First-principles data

[HSE06+D3] GaHgCl4 (space group P-1), +1.2% [100] uniaxial strain: theoretical smallest direct gap = 4.122 eV, energy relative to the unstrained cell = 0.042 meV/atom, uniaxial stress, positive in tension = 0.145 GPa
[MACE-MPA-0 (machine-learned potential)] Sc5SbBi4 (space group I4/m): shear modulus (Hill average) = 35.10 GPa, Young's modulus (Hill average) = 88.40 GPa, elastic constant C11 = 124.0 GPa, elastic constant C12 = 35.24 GPa, elastic constant C13 = 24.46 GPa, elastic constant C33 = 134.1 GPa
[optB86b-vdW] CuO (space group P42/mmc): density of states within about 0.2 eV of the Fermi level = 0.553 states/eV per atom, mean Fermi velocity = 2.995 10⁵ m/s
[r2SCAN+D3(BJ)] In3Ga5Se5S3 (space group P3m1): volume = 25.1 Å³/atom
[MACE-MPA-0 (machine-learned potential)] NiFe2Mn (space group P4/mmm), (001)-plane biaxial strain: -0.8%: energy relative to the unstrained cell = 1.307 meV/atom, mean in-plane stress, positive in tension = -2.350 GPa
[DFT (r2SCAN)] Al3Co5 (space group Cmmm) (remark: doubtful): volume = 11.4 Å³/atom
[DFT (PBEsol)] ordered GaP0.6As0.4 (space group C2): onset of strong absorption (10 per μm) = 2.229 eV, reflectance at 589 nm = 39.74 %, refractive index at 589 nm = 4.388, extinction coefficient at 589 nm = 0.312, refractive index at 193 nm = 1.144, extinction coefficient at 193 nm = 2.718
[hybrid DFT (HSE06)] TlK2PO4 (space group Imm2), (001)-plane biaxial strain: +0.75%: mean electron effective mass = 0.95 m_e